Compound; Space group; System; Functional; Average isomer shift relative to CaSnO3 or SnO2 [mm/s]
NpIrSn; Amm2; 119Sn Mössbauer spectrum; r²SCAN; 1.66
LaIrSn5; P4/mmm; 119Sn Mössbauer spectrum; r²SCAN; 2.27
ordered SrZn2Sn1.5Ge0.5; P-4m2; 119Sn Mössbauer spectrum; r²SCAN; 1.90
Ca2Ir3PdSn4; P-4m2; 119Sn Mössbauer spectrum; r²SCAN; 1.59
Ba3In2Sn7; R-3m; 119Sn Mössbauer spectrum; r²SCAN; 2.51
Sn2SiS4; P21/c; 119Sn Mössbauer spectrum; r2SCAN+rVV10; 3.61
BaMgSnS4; Fdd2; 119Sn Mössbauer spectrum; r2SCAN+rVV10; 1.28
ZrPd12Sn3; P4/mmm; 119Sn Mössbauer spectrum; r²SCAN; 1.71